First-principles data

We ran r2SCAN+D4 on mercury vanadium oxide (HgV$_{2}$O$_{6}$) (Cmce) and found that its dn_avg/dP is 42.03 10⁻³ per GPa, its maximum stress-optic constant C is 35.4 per TPa, its maximum M$_{2}$ (longitudinal acoustic mode) is 116.20 10⁻¹⁵ s³/kg and its largest Brillouin scattering figure of merit n⁷p²/ρv is 1526.2 10⁻⁹ m² s/kg.
We ran r2SCAN+rVV10 on sodium bismuth chloride (NaBiCl$_{4}$) (P2/c) and found that its dn_avg/dP is 26.39 10⁻³ per GPa, its maximum stress-optic constant C is 32.4 per TPa, its maximum M$_{2}$ (longitudinal acoustic mode) is 29.15 10⁻¹⁵ s³/kg and its largest Brillouin scattering figure of merit n⁷p²/ρv is 515 10⁻⁹ m² s/kg.